Computed values

[ωB97M-V//r2SCAN+rVV10] amorphous HfO2 with 6.7 OH per nm², reaction O-H* + SiMe2(nOct)(NMe2) → O-SiMe2(nOct)* + HNMe2 (SiMe2(nOct)(NMe2) = (dimethylamino)dimethyl(octyl)silane), 2.39 nm² cell (remark: not checked against measurements; one patch of a glass that a learned potential made): reaction energy (from the separated reactants to the adsorbed products) = -2.00 eV, reaction energy (from the separated reactants to the separated products) = -1.27 eV, desorption energy of the gaseous product = 0.72 eV
[HSE06-D3(BJ)//r2SCAN+rVV10] SiOCH, modeled as methylated amorphous SiO₂ with 2.8 Si-CH₃ and 1.4 OH per nm², reaction O-H* + Co(iPr-amd)2 → O-Co(iPr-amd)* + HiPr-amd (Co(iPr-amd)2 = bis(N,N'-diisopropylacetamidinato)cobalt) at a full inhibitor layer of (dimethylamino)trimethylsilane (bound by SiMe3(NMe2) + H* → SiC3H9* + C2H7N; 0.7 per nm²), 1.45 nm² cell (remark: not checked against measurements; one patch of a glass that a learned potential made; the slab may have a lower form): reaction energy (from the separated reactants to the separated products) = 0.34 eV
[rev-vdW-DF2//r2SCAN+rVV10] clean Ru(0001), reaction [C5H6O2]H* + Ru(acac)2(CO)2 → [C5H6O2]Ru(acac)(CO)2* + Hacac (Ru(acac)2(CO)2 = bis(acetylacetonato)dicarbonylruthenium) at a full inhibitor layer of acetylacetone (enol) (bound by Hacac → C5H7O2* + ½ H2; 2.5 per nm²), 1.57 nm² cell (remark: not checked against measurements): reaction energy (from the separated reactants to the adsorbed products) = 0.99 eV
[optB88-vdW//r2SCAN+rVV10] clean TiN(100) surface, reaction CoCp2 → Co(C5H5)* + C5H5* (CoCp2 = bis(cyclopentadienyl)cobalt), 1.16 nm² cell (remark: not checked against measurements; a structure isn't fully relaxed; its electronic state is in doubt): reaction energy (from the separated reactants to the adsorbed products, with the surface annealed) = -2.84 eV